Calculated properties

compound & space group & system & theory & remark & result & experiment \\
\hline
Ni$_{4}$PrB & No. 191 & - & DFT (r2SCAN) & 4f moments left out & net magnetization 0.0 Bohr magnetons per atom & saturation moment per atom = 0.3 μB \\
ThTb$_{6}$Se$_{8}$ & No. 12 & - & DFT (r2SCAN) & - & elastic shear modulus 42 GPa; E 106 GPa & - \\
Sr2TaMoO6 & I4/m & interstitial H & r²SCAN+U & - & binding energy E$_{b}$ of one inserted H atom -1.83 eV; volume change on inserting one H atom 1.2 Å^3; net cell magnetic moment change ΔM for one added H atom 1 μB & - \\
CoAu3Sb8 & R-3 & (10-11) surface, slab: large & RPBE & - & RPBE adsorption energy of CO -1.18 eV & - \\
TaNbN2 & P63mc & - & DFT (r2SCAN) & - & density ρ 11.69 g/cm3; energy relative to competing phases 33 meV atom⁻¹; crystal binding energy relative to isolated atoms 7.31 eV per atom; density of states at the Fermi energy 0.11 per eV per atom & - \\
Cu$_{3}$PSe$_{2}$S$_{2}$ & No. 5 & - & a fit to the RPA's screening (on r²SCAN's bands) & - & range-separation parameter of the model dielectric function 1.28 Å⁻¹ & - \\
LiNdCo26Ni14InAl3B12 & R3m & - & DFT (r2SCAN) & - & incompressibility 216 GPa & - \\
chalcopyrite MgGeSb$_{2}$ & - & - & r²SCAN+rVV10 & - & computed band gap 0.8 eV & - \\